DFT results

Compound, Space group, Case, Theory, Remark, Result
reaction Rh(acac)(CO)2* → Rh(CH3C(O)CHC(CH2)O)(CO)2* + H* on Rh(111) precovered with 10.2 O per nm², -, "1.57 nm² cell, acac: acetylacetonate", harmonic transition-state theory on rev-vdW-DF2, "this method missed its lab check on clean surfaces' barriers; may be too fast, as any rise to the separated fragments isn't counted", "log10 k_f(200 °C) in s⁻¹ -2.2; log10 k_f(300 °C) in s⁻¹ 0.4; log10 k_f(400 °C) in s⁻¹ 2.2; common logarithm of the reaction probability per surface collision from the gas phase at 300 °C, layer blocking not included -8.9"
gas-phase reaction TePhCl → TeCl + Ph, -, -, a collision-limit estimate on CCSD(T)//PBE0-D3(BJ), not checked against measurements; spin-orbit coupling is treated only roughly, "log10(k∞,max/s⁻¹) at 200 °C -11.4; log10(k∞,max/s⁻¹) at 300 °C -6.2; log10(k∞,max/s⁻¹) at 400 °C -2.6"
"amorphous mixed oxide of indium, gallium and zinc in the atomic proportions 1:1:4", -, "O atom (bonded to 1 Ga and 3 Zn; 3.25 Å from the defect) at an O vacancy holding one H (charge +1; as H on metal; the missing O was bonded to 1 In, 1 Ga and 2 Zn; nearest metals Ga at 1.9 Å, Zn at 2.0 Å, In at 2.5 Å, Zn at 2.6 Å and Zn at 3.3 Å)", DFT (r2SCAN), "not checked against measurements; a learned potential made the glass; without the cell's charged background, about 0.2 eV higher per unit of positive charge; with the core hole its sign may differ", O 1s XPS binding energy shift (initial-state approximation) referenced to the mean of all O sites in the defect-free film 0.56 eV; defect-induced initial-state shift in the O 1s binding energy of the same atom 0.08 eV
non-crystalline Si4O5N2, -, one CO molecule, r2SCAN on r2SCAN+rVV10 geometries, "not checked against measurements; a learned potential made the glass; for the intact gas, which may also react with the glass; in some cells a lower site may be missing", "median lowest-site insertion energy E_ins (5 cells, free-gas reference, negative = bound) 0.11 eV"
amorphous Al2O3 with 7.2 F atoms/nm², -, "Al atom (in C2H6Al; bonded to 2 C, and to 2 F of the surface) of reacted AlMe3 (split into C2H6Al (on F) and CH3 (on Al)), adsorbate coverage of 0.90 per nm²", HSE06 ΔSCF on r2SCAN+rVV10 geometries, "not checked against measurements; one small patch, and a learned potential made the glass; the surface is metastable, as it has a lower form; other products may be lower", Al 2p3/2 binding energy shift relative to Al bonded to 3 C in gas-phase trimethylaluminum 1.57 eV
S substituting for Si at the coincidence interface of tetragonal MoSi2(110) with Si-terminated 3C-SiC(111), -, "interfacial solute density of one atom per 0.71 nm², 4:9 surface cells in coincidence at 0.1°, SiC side strained by -2% and -2.3%", RPBE, "the same calculation in r2SCAN missed its lab check; an idealized interface, with no sites tried inside the SiC", "effect of solute on work of separation, per solute atom, Rice-Wang (positive = cohesion-enhancing, negative = embrittling), MoSi2-side fracture surface carrying the solute -0.54 eV"
dissociation step *CH3OH → *CH3 + *OH on the (0001) facet of Ru, -, -, optB88-vdW//rev-vdW-DF2, not checked against measurements, ΔE_rxn (species adsorbed separately) -0.83 eV
heavily doped SiGe (F-43m) with 3.7% substitution of Ge by Sb ([Sb] = 8.7×10²⁰ cm⁻³), -, "non-SOC calculation, ordered alloy host at its undoped r2SCAN lattice constants, periodic neutral impurity array", DFT (r2SCAN), not checked against measurements, conduction band energy at the L point with respect to the CBM in the pristine host 0.421 eV; doping-induced shift of the L valley relative to the conduction band edge 0.014 eV
elementary step ScI3* + H* → ScI2* + HI* on Al/Sc-terminated Al3Sc(111), -, -, optB88-vdW//rev-vdW-DF2, this method puts whole depositions too far uphill, ΔE_rxn (species adsorbed separately) 2.53 eV
amorphous In-Ga-Zn oxide (In:Ga:Zn = 2:1:1), -, "In atom (with a share of the trapped electrons; neighbours O at 2.09, 2.17, 2.18, 2.21 and 2.42 Å; nearest metal Ga at 2.80 Å; 2.01 Å from the defect) at an O vacancy (charge 0; the missing O was bonded to 2 In, 1 Ga and 1 Zn; nearest metals Ga at 1.7 Å, In at 2.0 Å, In at 2.2 Å, Zn at 2.2 Å and Zn at 3.1 Å)", HSE06 on r2SCAN geometries, "such values missed their lab check, which had only other elements; a learned potential made the glass; it may ionize in a larger cell", ¹¹⁵In nuclear quadrupole coupling constant (C_Q) 136 MHz; EFG asymmetry parameter η 0.66
"disordered RuO2 layer on Ru(0001), with 3.8 OH per nm² (a model of ruthenium's native oxide)", -, "reaction O-H* + Ru(tmm)(CO)3 → O-Ru(CO)3(tmm·H)* (Ru(tmm)(CO)3 = tricarbonyl(trimethylenemethane)ruthenium) at a full inhibitor layer of aniline (bound by aniline + OH* → C6H6N* + H2O; 3.8 per nm²), less one molecule per cell,, 1.57 nm² cell", r2SCAN+rVV10, one patch of a glass that a learned potential made, Bader charge of the reacting O atom at the transition state -0.99 e; Bader charge of the reacting H atom at the transition state 0.42 e; Bader charge of the reacting Ru atom at the transition state 1.05 e; Bader charge of the reacting C atom at the transition state -0.15 e
"indium zinc oxide (amorphous, 1 In per 3 Zn)", -, "In atom (bonded to 6 O at 2.12 to 2.35 Å), undefected host, quenched structure no. 4", LAK on r2SCAN geometries, "such values missed their lab check, which had only other elements; a learned potential made the glass; the sign means little, as η is near 1", ¹¹⁵In nuclear quadrupole coupling constant (C_Q) 134 MHz
Si(111) terminated with one H per outermost Si atom, -, "etch step (*Si)SiH3 + HF(g) → *SiH + SiH3F(g) (HF breaking the last Si-Si back bond), 1.15 nm^2 surface supercell", transition-state theory on RPBE//r2SCAN+rVV10, r2SCAN+rVV10 missed its lab check on barriers, "log10 of the rate of passing over the activation barrier in s⁻¹ per available site, gas reactant at 1 Torr, 25 °C -23.1; log10 of the rate of passing over the activation barrier in s⁻¹ per available site, gas reactant at 1 Torr, 250 °C -12.0; log10 of the rate of passing over the activation barrier in s⁻¹ per available site, gas reactant at 1 Torr, 600 °C -6.1"
Si segregated at the Σ9 (114)[1-10] symmetric tilt grain boundary in bcc W, -, "substitutional at a W site 1.4 Å from the GB plane, one solute per 0.85 nm²", DFT (r2SCAN), this method missed its lab check, segregation energy relative to a substitutional site in bulk W (negative = favorable segregation) -0.72 eV
free-standing (100) film of 3 cation layers cut from body-centred tetragonal (P42/mnm) ZnO, -, "indices in the a, b, c = 5.5, 5.5, 3.3 Å setting, adsorbate-free", one-shot HSE06 on r2SCAN+rVV10 orbitals and geometries, this method missed its lab check; the k-mesh can miss a band edge, mean bulk-based ionization potential (IP) of the top and bottom surfaces 7.08 eV
"amorphous mixed oxide of indium, gallium and zinc in the atomic proportions 3:1:2", -, "In atom (with a share of the trapped electrons; neighbours O at 2.05, 2.14, 2.15 and 2.37 Å; nearest metal In at 2.82 Å; 5.1 Å from the defect) at interstitial H (charge -1; as a hydroxyl; nearest metals Zn at 2.3 Å, In at 2.4 Å, In at 2.7 Å, In at 2.8 Å and In at 3.0 Å)", HSE06 ΔSCF on r2SCAN geometries, "not checked against measurements; a learned potential made the glass; metals trap two of the electrons, and in HSE06 such forms are almost never as stable as charge +1; includes a lasting rearrangement of the glass; without the cell's charged background, about 0.2 eV higher per unit of positive charge", ΔBE(In 3d) relative to the In mean in the defect-free film -0.35 eV
monoclinic ZrO2, "P2_1/c, No. 14", "Al_Zr-V_O pair, lowest-energy structure taken separately for each charge", DD-r2SCAN, the supercell may bias an open shell's anisotropy; a doubtful electronic state; not checked against measurements, "strain derivative of the formation energy in charge state 0 under tensile biaxial strain in the (001) plane 119 meV/%; ∂E_form/∂ε for [100] uniaxial loading with free lateral relaxation, tensile strain positive, charge 0 2 meV/%"
interstitial H near the interface of SiO2 on the polar faces of 4H-SiC, -, "7.0 Å into the 4H-SiC from interface 2, the C face, (000-1), of 4H-SiC against SiO2, bonded to 1 C + 1 Si at charge +1, bonded to 4 Si at charge -1", hybrid DFT (HSE06), one site in one model; a metastable level; this method missed its lab check, "+1/0 trap level above the valence band edge of 4H-SiC 2.49 eV; +1/0 ionization level below the CBM of 4H-SiC 0.65 eV; ε(+1/0) − E_VBM, a-SiO2 4.95 eV; E_C − E_t (+1/0, a-SiO2) 2.52 eV; 0/-1 trap level above the valence band edge of 4H-SiC 1.10 eV; 0/-1 ionization level below the CBM of 4H-SiC 2.03 eV"
cubic Y2O3, -, "point defect H_i, charge 0, spin 1/2, about C3 symmetry, nucleus: Y with 6 O at 2.25 to 2.32 Å, 4.14 Å from the atom with the most spin, mean of 3 alike", r2SCAN on HSE06 geometries, this charge is never the stable one, ∫(ρ↑ − ρ↓) dV over the atom's Voronoi cell 0.000 electrons
ZnInGaO4, "R3m, No. 160", "ordered structure model, 300 K, RTA", r2SCAN + Boltzmann transport (3- and 4-phonon and isotope scattering), "the real, disordered material conducts heat much less well", MFP at the 10% point of the phonon thermal conductivity accumulation function 8.4 nm; MFP at the 50% point of the phonon thermal conductivity accumulation function 170 nm; MFP at the 90% point of the phonon thermal conductivity accumulation function 2300 nm
"Mo_Al in RuAl(100) (Al termination, depth 5.8 Å)", -, -, BEEF-vdW on rescaled rev-vdW-DF2 geometries, the same calculation in rev-vdW-DF2 missed its lab check on pure metals, reaction energy ΔE for host + Mo(s) → Mo-substituted host + Al(s) 0.67 eV
RhAl, "Pm-3m, No. 221", "freestanding 0.82-nm-diameter nanowire oriented along the [100] direction, 12 atoms/cell, cell formula Al6Rh6", RPBE on rescaled r2SCAN geometries, not checked against measurements, excess energy with respect to bulk at 0 K 0.802 eV per atom; effective surface energy γ_eff at 0 K (excess energy per nominal area) 1.95 J/m2
splitting of chemisorbed CoH(PF3)2 into adsorbed Co(PF3)2 and a hydrogen adatom on Si-terminated CoSi2(111), -, -, harmonic transition-state theory on RPBE//rev-vdW-DF2, -, "log10 k_f(200 °C) in s⁻¹ 12.2; log10 k_f(300 °C) in s⁻¹ 12.4; log10 k_f(400 °C) in s⁻¹ 12.5; log10(k_rev/s⁻¹) at 300 °C, per site at unit coverages 9.7"
reaction Mo(N(CH3)2)* → Mo* + N(CH3)2* on Si-terminated tetragonal MoSi2(112), -, -, optB88-vdW//rev-vdW-DF2, this method puts whole depositions too far uphill, ΔE_rxn (species adsorbed separately) 0.28 eV
gas-phase dissociative electron attachment e⁻ + RhCp(CNMe) → Rh(CNMe)⁻ + Cp, -, CNMe: methyl isocyanide, ωB97M-V//ωB97X-D3(BJ), not checked against measurements; a ground state's spin is unsure, thermodynamic energy threshold E_thr at 0 K 2.47 eV
SiH2N(CH3)2* dissociation into N(CH3)2* + SiH2* on the silicon-terminated (210) surface of TiSi (b < c < a setting), -, -, harmonic transition-state theory on rev-vdW-DF2, this method missed its lab check on barriers, "log10 k_f(200 °C) in s⁻¹ 5.6; log10 k_f(300 °C) in s⁻¹ 7.0; log10 k_f(400 °C) in s⁻¹ 8.0; log10(k_rev/s⁻¹) at 300 °C, per site at unit coverages 10.0"
gas-phase dissociative electron attachment e⁻ + Ta(O)Me → TaO + CH3⁻, -, -, B2GP-PLYP-D3(BJ)//ωB97X-D3(BJ), not checked against measurements, thermodynamic energy threshold E_thr at 0 K 2.59 eV
the reaction NH3* + F* → NH2* + HF* on Si-terminated TaSi2(10-12), -, -, harmonic transition-state theory on rev-vdW-DF2, this method missed its lab check on barriers; the saddle is mainly another motion than the bond's breaking, "log10 of the forward rate constant in s⁻¹ at 200 °C, per site at unit coverages 0.3; log10 of the forward rate constant in s⁻¹ at 300 °C, per site at unit coverages 2.5; log10 of the forward rate constant in s⁻¹ at 400 °C, per site at unit coverages 4.0; log10(k_rev/s⁻¹) at 300 °C, per site at unit coverages 6.4"
TiN(100) (clean surface), -, "reaction HfCp2Cl2 → Hf(C5H5)Cl2* + C5H5* (HfCp2Cl2 = dichlorobis(cyclopentadienyl)hafnium), simulation cell cross-section 1.16 nm²", RPBE//r2SCAN+rVV10, not checked against measurements, "energy of the adsorbed products relative to the separated reactants, with surface annealing 0.50 eV"
O2 as a molecular interstitial in an amorphous oxide with cation composition Ga:Zn = 5:1, -, "adjacent to a void, where the charge 0 state is a triplet O2 molecule with no metal bound to either O, Fermi energy at the conduction band edge, relative to gaseous O2", hybrid DFT (HSE06), "a learned potential made the glass; not checked against measurements, and a related check on crystals missed; without dispersion; one site in one model", formation energy in charge state 0 1.06 eV; formation energy in charge state -1 -0.02 eV; formation energy in charge state -2 -0.61 eV
the gas-phase dissociation OMCTS⁺ → C7H21O4Si4⁺ (SMILES C[Si]1O[Si](C)(C)O[Si](C)(C)O[Si](C)(C)O1) + CH3, -, parent molecule: octamethylcyclotetrasiloxane, ωB97M-V//ωB97X-D3(BJ), not checked against measurements, dissociation energy at 0 K 0.63 eV
As2Se3, "C2/m, No. 12", "point defect Si_As, at the 4i position with 6 Se nearest neighbours at 2.68 Å on average", hybrid DFT (HSE06), a less sure level; this method missed its lab check, (0/+1) charge transition level above the VBM 1.01 eV; donor ionization energy (0/+1) 0.01 eV